Calculated properties

[DFT-HSE06] o-phosphorus pentoxide, S at the O position, on the 16b lattice site at 0.08, 0.31, 0.02: ε(4+/2+) − Ev = 0.81 eV, Ec − ε(4+/2+) = 6.81 eV, ε(2+/+) − Ev = 1.47 eV, Ec − ε(2+/+) = 6.15 eV, ε(+/0) − Ev = 1.81 eV, Ec − ε(+/0) = 5.81 eV
[DFT-r2SCAN] Ti3VN4 (Pm-3m), (210) surface, ending in TiN (out of TiVN2) over Ti2N2: E_vac − EF = 3.1 eV
[DFT-r2SCAN] Pd5GaP (No. 123), (101) surface plane, half a plane of Pd termination above Pd and Pd: direction-averaged surface stress (tensile positive) = 1.7 N/m
[r²SCAN with HSE06 band edges] Lu5GaS9 (No. 2), Ga-on-Lu antisite defect, 2i site, fractional coordinates 0.04, 0.19, 0.46, growth regime where this defect forms most readily (remark: further charges may be stable): formation energy with the Fermi level at midgap = 0.99 eV
[r²SCAN+rVV10] InSbSe3 (Pnma), (001) surface, ending in Se over Sb, from the bulk band edges: CBM depth below vacuum = 4.5 eV
[r²SCAN+rVV10] BaCuBi (No. 194), (10-12) surface plane, CuBi termination above 2 Ba: E_vac − EF = 3.2 eV
[DFT-HSE06] GeAs4Se7 (No. 164), (0001) surface plane, Se termination above As, Se and Ge, from the bulk band edges: ionization potential (IP) = 5.3 eV
[DFT-r2SCAN] HZO (HfZrO4) (No. 7), complex of F at the O position and Mg at the Hf position, ordered arrangement of the alloy atoms: pairing energy (> 0 is attractive) for F_O^{•} + Mg_Hf′′ ⇌ (F_O–Mg_Hf)′ = 0.84 eV